Computed values

At the HSE06 ΔSCF on r²SCAN+rVV10 geometries level, a C atom (bonded to 3 H and Al; C-Al 1.98 Å) of intact adsorbed AlMe2Cl on hydroxylated monoclinic HfO$_{2}$($\bar{1}$11) surface (2.3 terminal OH/nm², 2.3 bridging OH/nm²) (coverage 0.76 per nm²) (remark: not checked against measurements) shows a chemical shift of the carbon 1s binding energy relative to carbon bound to 3 H and Al in vapour-phase dimethylaluminium chloride of -1.56 eV. According to PBE0-D3(BJ), gaseous Te(OtBu)2 has a permanent electric dipole moment of 0.25 D, a highest occupied molecular orbital eigenvalue, ε$_{HOMO}$ of -5.79 eV, a calculated E$_{gap}$ (HOMO-LUMO) of 4.68 eV, a ZPE correction to the electronic energy of 659.0 kJ/mol, a standard molar entropy S°_m(298 K) of 501 J/(mol K) and a harmonic ν̃ of the most intense IR band of 1201 cm⁻¹.